Calculations on the $\mathrm{Zr_{Pb}}$ defect in PbO$_{2}$ (lead dioxide) (Pnma, No. 62) (on 1 of 8 sublattice sites) with HSE12s (remark: doubtful: the average over energy may be far from the value at the Fermi level itself, and can even change the other way) yield an electronic density of states near the Fermi level (within about 0.4 eV) of 0.008 states/eV per atom.
With BEEF-vdW, we obtain for Rh2AsBi (P21/c) an electronic density of states near the Fermi level (within about 0.4 eV) of 0.553 states/eV per atom.